Calculated properties

[anisotropic Eliashberg theory in r2SCAN] Zr2RuGa3 (space group Pm): superconducting temperature by anisotropic Eliashberg theory in r2SCAN = 5.9 K
[anisotropic Eliashberg theory in r2SCAN] cubic La3S4 (space group I-43d, No. 220): superconducting temperature by anisotropic Eliashberg theory in r2SCAN = 16.6 K [observed: superconducting temperature 8.25 K (6.5e+21 carriers per cm³)]
[anisotropic Eliashberg theory in r2SCAN] rhombohedral Ca5Al9 (space group R-3m, No. 166): superconducting temperature by anisotropic Eliashberg theory in r2SCAN = 0.0 K
[anisotropic Eliashberg theory in r2SCAN] Sc2BiS (space group R-3m): superconducting temperature by anisotropic Eliashberg theory in r2SCAN = 1.5 K
[anisotropic Eliashberg theory in r2SCAN] trigonal SrGe2: superconducting temperature by anisotropic Eliashberg theory in r2SCAN = 0.0 K
[anisotropic Eliashberg theory in r2SCAN] monoclinic Pd4AuB (space group C2/c, No. 15): superconducting temperature by anisotropic Eliashberg theory in r2SCAN = 0.0 K
[anisotropic Eliashberg theory in r2SCAN] tetragonal BaZnSn3 (space group I4mm, No. 107): superconducting temperature by anisotropic Eliashberg theory in r2SCAN = 1.2 K
[anisotropic Eliashberg theory in r2SCAN] rhombohedral Sc3Ti5N8 (space group R-3m, No. 166): superconducting temperature by anisotropic Eliashberg theory in r2SCAN = 4.4 K
[anisotropic Eliashberg theory in r2SCAN] kotulskite (PdTe): superconducting temperature by anisotropic Eliashberg theory in r2SCAN = 6.0 K [observed: superconducting temperature 3.85 K (B8_1)]
[anisotropic Eliashberg theory in r2SCAN] Nd4Pd3Ga (space group Pmm2): superconducting temperature by anisotropic Eliashberg theory in r2SCAN = 1.3 K
[anisotropic Eliashberg theory in r2SCAN] tetragonal CaNiBN (space group P4/nmm, No. 129): superconducting temperature by anisotropic Eliashberg theory in r2SCAN = 0.7 K [observed: superconducting temperature 2.2 K (synthesized at high pressure)]
[anisotropic Eliashberg theory in r2SCAN] orthorhombic Ti4BN2 (space group Cmcm, No. 63): superconducting temperature by anisotropic Eliashberg theory in r2SCAN = 0.0 K